Simulation summary

compound & symmetry & system & theory & remark & result \\
\hline
triclinic Ca1 Pt5 Sb1 & P-1 & Sn$_\text{Sb}$ defect, 1 out of 6 & GGA-PBEsol & doubtful: the cells may differ in a second way, such as a distortion that only some of them made, so their differences needn't come from the stated change & DOS near E$_F$ (about ±0.4 eV) 0.630 states/eV per atom \\
cubic Cd1 Dy1 Ni4 & F-43m & In$_\text{Cd}$ defect, 1 out of 4 & HSE06 & not the ground state & DOS near E$_F$ (about ±0.4 eV) 0.681 states/eV per atom; spin polarisation near the Fermi level -52.90 %; total spin magnetic moment of the cell 24.93 μ_B; largest atomic spin magnetic moment 4.763 μ_B \\